Calculated properties

p(2×2) asymmetric-dimer model of clean Si(100), one impact of a neutral 25 eV Ar atom, incident along the normal, on a line that passes 1.31 Å from Si 0.7 Å below the top and 0.90 Å from Si 1.4 Å below the top, slab at 0 K
functional: RPBE on r2SCAN geometries
remark: not checked against measurements; one trajectory, not a mean
E(relaxed slab) + E(departed species at rest) − E(initial slab) − E(free projectile): 1.43 eV